DFT results

orthorhombic La₃Cu₂Sn₇ in Cmmm, No. 65
functional: r2SCAN
mean Bader charge (La): 1.41 e
mean Bader charge (Cu): -0.38 e
mean Bader charge (Sn): -0.50 e

triclinic RhTi₅S₁₀ in P1̄, No. 2
functional: r2SCAN
energy of formation: -1.4 eV per atom

hexagonal Hf₄AlC₂Se in P6̄m2, No. 187
functional: r2SCAN
nearest neighbours (Hf–C): 2.27 Å
nearest neighbours (Hf–Se): 2.74 Å
nearest neighbours (Hf–Al): 3.01 Å

triclinic C₃₈H₁₂F₁₀N₄ in P1̄, No. 2
functional: r2SCAN+rVV10 shifted to the HSE06 gap
theoretical onset above band gap: 0.14 eV
onset of direct absorption at 10 per μm: 2.15 eV
direct absorption at 589 nm: 0.00 per μm
efficiency of an ideal solar cell 0.5 μm thick by direct absorption: 18.9 %

rhombohedral Ca₃Mg₂Al₇ in R3̄m, No. 166
functional: r2SCAN
absorption of a small sphere in water (400 to 700 nm): 13 μm²/μm³
absorption of a small sphere in water (700 to 1350 nm): 4.4 μm²/μm³

PdCu2Ga8 in C2/m
functional: r2SCAN
mean Bader charge (Pd): -0.79 e
mean Bader charge (Cu): -0.36 e
mean Bader charge (Ga): 0.19 e

beta-MgPd₃
functional: r2SCAN
interband ε2 (0.5 eV): 58
interband ε2 (0.75 eV): 47
interband ε2 (1 eV): 28
interband ε2 (1.25 eV): 17
interband ε2 (1.5 eV): 17
interband ε2 (2 eV): 16

orthorhombic Rb₂AgCoO₄ in Amm2, No. 38
functional: r2SCAN+U
mean Bader charge (Rb): 0.86 e
mean Bader charge (Ag): 1.08 e
mean Bader charge (Co): 1.41 e
mean Bader charge (O): -1.05 e